First-principles data

- bare W(110) surface, surface W atom (bonded to H and 10 W, and to C of the adsorbate; level with the adsorbate-free surface's top heavy atom) beside reacted GaEt3 (split into C4H10Ga (on W) and C2H5 (on W)), coverage 0.88 × 10¹⁴ cm⁻²: r²SCAN+rVV10 (remark: other products may be lower) internuclear distance of the tungsten-hydrogen bond 2.07 angstrom, W-W bond length (min) 2.69 angstrom, d_max(W–W) 3.17 angstrom, distance from surface W to the bonded C atom of the adsorbate 2.39 angstrom